Calculated properties

LiO$_9$Os$_2$Sr$_3$ (P-3m1)
functional: r²SCAN
volume: 12.2 Å³/atom

Na$_2$O$_3$Pb (C2/m)
functional: r²SCAN
volume: 13.0 Å³/atom